DFT results

Q: What does HSE06 hybrid DFT give for lead aluminate [No. 40]?
A: The calculated electronic band gap is 5.27 eV.

Task: estimate the r²SCAN, from the optical spectrum result for AlPd2 [No. 62].
Answer: free-carrier plasma frequency ωp 5.02 eV

Task: estimate the r2SCAN meta-GGA result for IInTe [No. 59].
Answer: ε∞ 8.70

Q: What does r2SCAN meta-GGA give for KGeBrCl2 [Pna21]?
A: The V/N is 30.3 Å^3/atom.